- VCrB2 in Amm2, Mo substituting for V, 1 in 7: r2SCAN lattice parameter a 2.938 Å, b-axis lattice constant 2.983 Å, lattice parameter c 7.933 Å, average nearest-neighbor distance at the 7-coordinate dopant site 2.256 Å, relative change in mean atomic volume 1.342 %
- rhombohedral ordered Ba<sub>0.5</sub>Sr<sub>0.5</sub>F(11-20) surface in R-3m, No. 166, 8.8 Å film: r2SCAN surface energy γ 0.4 J/m^2
- monoclinic Cl2 F1 Rb1(010) surface in Cm, No. 8, 6.9 Å film: HISS (remark: doubtful: it includes the strain energy of another functional's geometry) surface energy γ 0.1 J/m^2
- tetragonal Ba1 O1 Sb2 Sr3(100) surface in I4mm, No. 107, 5.0 Å film: r2SCAN average nearest-neighbor distance 2.808 Å, z<sub>max</sub> − z<sub>min</sub> of the slab's atomic positions 4.813 Å, minimum interatomic distance 2.381 Å
- rhombohedral Ba2 I1 P1(11-20) surface in R-3m, No. 166, 11.7 Å film: HSE06 surface energy γ 0.5 J/m^2
- tetragonal Ir4 Ru1(100) surface in I4/m, No. 87, 12.1 Å film: HSE06 work function 5.1 eV
- orthorhombic Pd1 Zn5(010) surface in Amm2, No. 38, 7.0 Å film: r2SCAN work function 4.3 eV
- tetragonal Co3 Fe5 Ni1 Pt1(110) surface in P4mm, No. 99, 3.8 Å film: PBEsol magnetization M 2.1 μB per atom
- orthorhombic C1 Nb3 Sn1 in Cmcm, No. 63: r2SCAN calculated bandgap 0.0 eV
- monoclinic Au1 Bi1 O2 in C2/m, No. 12, neutral gold-site vacancy (site 2 of 2), 32-atom cell: HSE06 calculated max. energy gap near E<sub>F</sub> 2.115 eV, calculated energy gap between occupied and unoccupied states 0.000 eV
- BaCuN in P-1, neutral H interstitial, 36-atom cell, from the pure elements: MACE-MPA-0 (machine-learned potential) formation energy -0.3 eV
- Mn3Fe in P63/mmc: LDA N(E) within ~0.2 eV of E<sub>F</sub> 1.210 states/eV per atom
- monoclinic S2 Te1 in C2, No. 5, two-dimensional structure, 4 layers: r2SCAN+D3(BJ) EA 4.0 eV
- tetragonal Ge2 Ru3 V1(101) surface in P4/mmm, No. 123, 8.5 Å film: r2SCAN surface energy γ 2.2 J/m^2
- I2 Pd1 Se6, substitutional arsenic impurity at the selenium site (site 2 of 3) in a sheet, 1 in 24: LDA ionization potential 5.5 eV
- infinite-layer BaCuO<sub>2</sub>: HSE12s N(E) within ~0.4 eV of E<sub>F</sub> 0.151 states/eV per atom
- monoclinic C1 N1 S2 Sc4 in P2/m, No. 10: PET-OMat-S (machine-learned potential) volume 15 Å³/atom
- rhombohedral La1 O3 Y1(10-11) surface in R-3, No. 148, 9.8 Å film: HSE06 average nearest-neighbor distance 2.190 Å, z<sub>max</sub> − z<sub>min</sub> of the slab's atomic positions 8.976 Å, minimum interatomic distance 2.112 Å
- Ni6Zn2Ge in P-62m, neutral O interstitial, 27-atom cell: LDA N(E) within ~0.4 eV of E<sub>F</sub> 0.850 states/eV per atom
- rhombohedral Ba1 Co1 O8 Se2 in R-3, No. 148, neutral oxygen-site vacancy (4-fold site), 36-atom cell: PBEsol (remark: doubtful) calculated max. energy gap near E<sub>F</sub> 0.595 eV
- monoclinic Pb3 S2 Se1(010) surface in C2/c, No. 15, 12.7 Å film: HSE06 calculated bandgap 1.6 eV
- orthorhombic Cu7 Pd1 Sr8 in Pmm2, No. 25, middle pair: r2SCAN+SOC (remark: doubtful: it includes the strain energy of another functional's geometry) defect–defect interaction energy (negative if attractive) 0.098 eV
- monoclinic Se7 Ta2 Te1 W2 in Pm, No. 6, substitutional scandium impurity at the tantalum site (next to 5 Se and 1 Te), 1 in 4: BEEF-vdW N(E) within ~0.4 eV of E<sub>F</sub> 0.477 states/eV per atom
- monoclinic ordered Cd<sub>0.25</sub>Zn<sub>0.75</sub>S(010) surface in Cm, No. 8, 3.9 Å film: LDA EA 3.5 eV
- orthorhombic ordered Hf<sub>0.5</sub>Ti<sub>0.5</sub>Se<sub>2</sub> in Imma, No. 74, neutral native selenium interstitial, 24-atom cell, from the pure elements: r2SCAN+rVV10 (remark: doubtful: it includes the strain energy of another functional's geometry) formation energy 3.1 eV
- CaMg2N2 in P-3m1, Si substituting for N, 1 in 12: r2SCAN net spin magnetic moment per cell 1.001 Bohr magnetons, highest spin moment of any atom 0.201 Bohr magnetons
- tetragonal Au4 Fe1(001) surface in I4/mmm, No. 139, 9.9 Å film: PBEsol+DMFT calculated bandgap 0.0 eV
- orthorhombic Hg4 Pb1 Se5(100) surface in Imm2, No. 44, 4.4 Å film: HSE06 EA 3.7 eV
- tetragonal C4 Cu4 Lu3 Y1 in I-42m, No. 121: LDA+SOC (remark: doubtful: it includes the strain energy of another functional's geometry) mixing enthalpy with respect to P42/mmc YCuC and P42/mmc LuCuC 1.552 meV/atom
- triclinic Ag4 Al1 Ga3 Se8 in P1, No. 1: r2SCANh (remark: doubtful: it includes the strain energy of another functional's geometry) mixing enthalpy with respect to Pna21 AgAlSe<sub>2</sub> and Pna21 AgGaSe<sub>2</sub> 0.530 meV/atom
- Cs2NaCrF6 in Fm-3m, (110) surface, 6.1 Å film: r2SCAN EA 1.7 eV
- monoclinic ordered Sc<sub>0.5</sub>Al<sub>0.5</sub>N in Pm, No. 6, substitutional gallium impurity at the aluminum site (site 3 of 4), 1 in 8: PET-MAD-S 1.6 (machine-learned potential) substitution energy 1.9 eV